Calculated properties

Within HSE12, Cs2NaLi2Br5 (cesium sodium lithium bromide) (P1, No. 1) (+3% [100] uniaxial strain) is found to have a theoretical lowest direct bandgap of 5.758 eV. Within r2SCAN0+SOC, AuTaF6 (gold tantalum fluoride) (P42/mcm, No. 132) (constrained to the AgTaF6 lattice) is found to have a theoretical lowest direct bandgap of 4.256 eV. Within HSE06, Al2B3P4As (R3m) is found to have a theoretical lowest direct bandgap of 2.252 eV. When unstrained In2Ge2O7 (C2/m) is measured, the band gap is 4.43 eV. thortveitite-type In2Ge2O7 (C2/m) (+4.5% shear strain between [001] and [010]) was studied in PBEsol, where its theoretical lowest direct bandgap equals 1.961 eV. Pb2ScBiO6 (lead scandium bismuth oxide) (Fm-3m, No. 225) (constrained to the Pb2ScNbO6 lattice) was studied in LDA, where its theoretical lowest direct bandgap equals 2.510 eV. RbLi3S2 (rubidium lithium sulfide) (C2/m, No. 12) (+2.25% biaxial strain parallel to (100)) was studied in HSE06, where its theoretical lowest direct bandgap equals 4.075 eV, its strain energy equals 2.743 meV/atom and its average in-plane stress (tensile positive) equals 1.005 GPa. GeI3 (R-3) (at 8 GPa) was studied in HSE06+D3, where its theoretical lowest direct bandgap equals 2.429 eV. Within HSE06, CdAl2Te4 (cadmium aluminum telluride) (P-42m, No. 111) (constrained to the ZnAl2Te4 lattice) is found to have a theoretical lowest direct bandgap of 2.274 eV, a Hill shear modulus of 18.89 GPa, an isotropic Young's modulus in the Voigt–Reuss–Hill (VRH) scheme of 49.35 GPa, a c11 of 62.34 GPa, a c12 of 42.25 GPa and a c13 of 31.25 GPa. Within BLYP, NaScAs2O7 (C2) (-1% biaxial strain in the (001) plane) is found to have a theoretical lowest direct bandgap of 2.961 eV. HfPt3S4Se4 (P3m1, No. 156) (pressurized to 1 GPa) was studied in r²SCAN (remark: doubtful: the gap is so narrow that the bands may be crossed or inverted), where its theoretical lowest direct bandgap equals 0.863 eV. Within HSE12, InGa3Al2As2Sb4 (P1, No. 1) is found to have a theoretical lowest direct bandgap of 1.233 eV. Within HSE06, CaMg5As4 (calcium magnesium arsenide) (P-3m1, No. 164) is found to have a theoretical lowest direct bandgap of 2.004 eV.